Simulation summary

HSE06 predicts that jadeite (NaAlSi2O6) (space group C2/c) has a calculated band gap of 7.4 eV. r2SCAN predicts that L12 trinickel silicide(2 1 1) surface (spin polarization neglected) has a surface energy of 2.5 J/m². r2SCAN gives Si3P4 (space group I-42m) a shear modulus of 57 GPa and a Young's modulus of 135 GPa. r²SCAN+rVV10 predicts that Sc3SnB (space group Pm-3m) has a density of 4.41 g/cm³, an energy above competing phases of -3 meV/atom, a cohesive energy of 5.18 eV/atom and a states at Fermi level of 0.24 per eV per atom. r2SCAN gives Li2Ni3Zn4 (space group P-3m1) a density of 7.03 g/cm³, an energy above competing phases of 40 meV/atom, a cohesive energy of 2.74 eV/atom and a states at Fermi level of 0.43 per eV per atom. In the lab, Ni2MnSn (Fm-3m) shows a saturation magnetisation of 0.754 T (full Heusler, approximate value). r2SCAN predicts that Heusler Ni2MnSn has a largest atomic moment of 3.84 μB, a magnetisation of 0.95 T, a size of the spin polarisation at Fermi level of 22 % and a lead of parallel spins over the best other order of 83 meV per magnetic atom. r2SCAN gives Mn6ZnGeN2(1 0 0) surface (space group P4/mmm) a surface energy of 1.1 J/m². PBEsol gives V2GaN (space group P63/mmc) a net moment of 0.0 μB per atom. r²SCAN+U gives SrLaFeO4 (space group I4mm) a bulk modulus of 151 GPa. r2SCAN predicts that LiSiON (space group Pca21) has a shear modulus of 90 GPa and a Young's modulus of 213 GPa. r2SCAN gives yttrium sesquichloride (Y2Cl3) (space group C2/m) an energy of formation of -2.2 eV per atom. r²SCAN+U predicts that Li3MnSbO6 (space group C2) has a net moment of 0.0 μB per atom. spin-polarised G₀W₀@r²SCAN (with r²SCAN+U's spin-orbit coupling added) gives copper metasilicate (CuSiO3) (space group Pmma) a splitting of the conduction edge between the spins by G0W0 from r2SCAN with spin-orbit coupling of 0.00 eV, a band gap by G0W0 from r2SCAN with spin-orbit coupling of 4.79 eV and a margin from the conduction edge up to the lowest empty d level by G0W0 from r2SCAN with spin-orbit coupling of 0.00 eV. HSE06 gives α-trisodium hexahydroaluminate a calculated band gap of 4.1 eV. r2SCAN gives AgGa3As2Se2 (space group Fmm2) a net moment of 0.0 μB per atom. r2SCAN predicts that the (152) surface of Hg2Cd3SeS4 (space group Imm2) has a surface energy of 0.4 J/m². r2SCAN gives Nb3Al3C (space group Fd-3m) a density of 6.01 g/cm³, an energy above competing phases of 36 meV/atom, a cohesive energy of 5.89 eV/atom and a states at Fermi level of 0.39 per eV per atom. HSE06+D3 predicts that chalcopyrite CdSiSb2 has a volume of 29 Å³ per atom. In the lab, BeS (F-43m) shows a bulk modulus of 105 GPa. r2SCAN predicts that zinc-blende beryllium sulphide has a bulk modulus of 97 GPa. G₀W₀@HSE06 gives ferrous oxide (FeO) (space group C2/c) (start: HSE06) a band gap by G0W0 from HSE06 of 2.39 eV, a least direct gap within one spin by G0W0 from HSE06 of 2.39 eV, a splitting of the conduction edge between the spins by G0W0 from HSE06 of 0.00 eV and a splitting of the valence edge between the spins by G0W0 from HSE06 of 0.00 eV. r²SCAN+rVV10 gives KBiTe2 (space group R-3m) a net moment of 0.0 μB per atom. r2SCAN predicts that Ta3Mn7FeAl(01-12) surface (space group P3m1) has a surface energy of 2.2 J/m². r²SCAN+rVV10 predicts that Ba4SnS5 (space group Cm) has a density of 4.41 g/cm³, an energy above competing phases of 65 meV/atom and a cohesive energy of 4.79 eV/atom. r2SCAN predicts that Ni7Si (space group Fm-3m) has a volume of 10 Å³ per atom.